Simulation summary

| Formula | Case | Theory | Remark | Result |
|---|---|---|---|---|
| amorphous Si₄₄N₆₂H₂₆ (a model of SiN:H at 20 at.% H concentration) | reaction Si-N + HF → Si-F + H-N of one molecule with one Si-N bond, at one 1.78 Å bond picked for a low transition state, with the attacked Si bonded to 4 N, and the leaving N to 1 H and 2 Si at angles of 112° and 133° to the bond, in the product | r²SCAN+rVV10 | the glass is a bond-switching model; the attacked bond doesn't fully break | Si–N distance (attacked atom to leaving atom) 2.03 Å; Si···F separation of the attacked centre and the guest molecule's F 1.72 Å; d(F_molecule–H_transferred) 1.99 Å; distance between the leaving N and the transferred H 1.03 Å |
| non-crystalline SiBCN with 8 atom % H (represented by Si₂₈B₂₄N₅₄C₈H₁₀) | reaction Si-N + H2O → Si-OH + H-N of one molecule with one Si-N bond, in the product formed at one 1.84 Å bond chosen for its low-lying saddle point, between the attacked Si (bonded to 4 N) and the leaving N (bonded to 3 Si, at 108° and 129° to the bond) | r²SCAN+rVV10 | the glass is a bond-switching model | Si–N distance (attacked atom to leaving atom) 3.25 Å; Si···O separation of the attacked centre and the guest molecule's O 1.66 Å; d(O_molecule–H_transferred) 1.88 Å; distance between the leaving N and the transferred H 1.01 Å |
| amorphous-phase Si₃N₄ | reaction Si-N + H2S → Si-SH + H-N of one molecule with one Si-N bond, in the product formed at one 1.82 Å bond chosen for its low-lying saddle point, between the attacked Si (bonded to 4 N) and the leaving N (bonded to 3 Si, at 90° and 134° to the bond) | r²SCAN+rVV10 | a learned potential made the glass; other bonds change too | Si–N distance (attacked atom to leaving atom) 3.23 Å; Si···S separation of the attacked centre and the guest molecule's S 2.35 Å; d(S_molecule–H_transferred) 3.68 Å; distance between the leaving N and the transferred H 1.02 Å |
| hydrogenated amorphous silicon carbonitride (a-SiCN:H, 21 at.% H, Si₄₆N₃₂C₂₆H₂₈ cell) | reaction Si-N + NH3 → Si-NH2 + H-N of one molecule with one Si-N bond, at one 1.73 Å bond picked as typical, with the attacked Si bonded to 1 H, 2 N and 1 C, and the leaving N to 3 Si at angles of 123° and 126° to the bond, with the molecule beside it, before it reacts | r²SCAN+rVV10 | the glass is a bond-switching model; other bonds change too | Si–N distance (attacked atom to leaving atom) 1.76 Å; Si···N separation of the attacked centre and the guest molecule's N 2.73 Å; d(N_molecule–H_transferred) 1.03 Å; distance between the leaving N and the transferred H 1.81 Å |
| amorphous SiOCN with 11% H (modelled as Si40O40N18C10H14) | reaction Si-N + NH3 → Si-NH2 + H-N of one molecule with one Si-N bond, at one 1.8 Å bond picked for a low transition state, with the attacked Si bonded to 1 O, 2 N and 1 C, and the leaving N to 3 Si at angles of 111° and 131° to the bond, in the product | r²SCAN+rVV10 | the glass is a bond-switching model | Si–N distance (attacked atom to leaving atom) 2.96 Å; Si···N separation of the attacked centre and the guest molecule's N 1.71 Å; d(N_molecule–H_transferred) 2.46 Å; distance between the leaving N and the transferred H 1.02 Å |
| hydrogenated amorphous silicon carbonitride (a-SiCN:H, 39 at.% H, Si₃₆N₂₂C₂₈H₅₄ cell) | reaction Si-N + HF → Si-F + H-N of one molecule with one Si-N bond, at one 1.77 Å bond picked as typical, with the attacked Si bonded to 1 N and 3 C, and the leaving N to 3 Si at angles of 113° and 119° to the bond, in the product | r²SCAN+rVV10 | the glass is a bond-switching model | Si–N distance (attacked atom to leaving atom) 3.26 Å; Si···F separation of the attacked centre and the guest molecule's F 1.63 Å; d(F_molecule–H_transferred) 1.89 Å; distance between the leaving N and the transferred H 1.02 Å |
| silicon-rich hydrogenated amorphous silicon nitride (SiN:H) with 13% H (modelled as Si52N56H16) | reaction Si-N + NH3 → Si-NH2 + H-N of one molecule with one Si-N bond, at one 1.75 Å bond picked for a low transition state, with the attacked Si bonded to 3 N and 1 Si, and the leaving N to 1 H and 2 Si at angles of 109° and 123° to the bond, with the molecule beside it, before it reacts | r²SCAN+rVV10 | the glass is a bond-switching model | Si–N distance (attacked atom to leaving atom) 1.78 Å; Si···N separation of the attacked centre and the guest molecule's N 2.00 Å; d(N_molecule–H_transferred) 1.02 Å; distance between the leaving N and the transferred H 2.74 Å |
| amorphous-phase Si₂N₂O | reaction Si-N + HF → Si-F + H-N of one molecule with one Si-N bond, at one 1.73 Å bond picked for a low transition state, with the attacked Si bonded to 3 O and 1 N, and the leaving N to 3 Si at angles of 116° and 123° to the bond, in the product | r²SCAN+rVV10 | a learned potential made the glass; the attacked bond doesn't fully break | Si–N distance (attacked atom to leaving atom) 1.93 Å; Si···F separation of the attacked centre and the guest molecule's F 1.70 Å; d(F_molecule–H_transferred) 2.06 Å; distance between the leaving N and the transferred H 1.03 Å |